Simulation summary

- (11-20)-oriented HfBaP2 surface (space group R-3m), thickness t = 5.8 Å: HSE (remark: doubtful: it includes the strain energy of another functional's geometry) surface energy 1.00 J/m2